Simulation summary

At the HSE06 level, an O atom (bonded to 3 Hf at 2.05 to 2.37 Å; 5.3 Å from the defect's centre; 2.5 Å into the amorphous HfO2 from the interface) at interstitial H (charge -1; 1.8 Å into the amorphous SiO2 from the interface) in a stack of HfO2 on SiO2 (both amorphous) (remark: one small model of the interface) shows an O IAO charge (ground state) of -0.79 e.